DFT results

According to r²SCAN+rVV10, a (001) slab of inverse spinel Zn2SnO4 (Imma) has a surface energy per unit area of 1.60 J m-2.

According to DFT-r2SCAN, orthorhombic Sc2Ni2Tl (Cmmm) has a volumetric mass density of 7.79 g/cm^3, an E_compound − E_competing phases of 2 meV per atom, a cohesive energy Ec of 4.34 eV/atom and a DOS at EF of 0.56 per eV per atom.

According to DFT-HSE06, CaHf(BO3)2 (R-3) has a calculated bandgap of 6.97 eV.

According to Boltzmann equation in r²SCAN+U, monoclinic GdTa3O9 (P21/m) (temperature: 300) (remark: without scattering by spins) has a κl,avg (300 K, phonon BTE, r2SCAN+U) of 6.81 W m-1 K-1, a smallest eigenvalue of the κ_lat tensor (r2SCAN+U, T = 300 K) of 4.99 W m-1 K-1 and a maximum-to-minimum directional phonon thermal conductivity ratio at 300 K from r²SCAN+U of 1.69.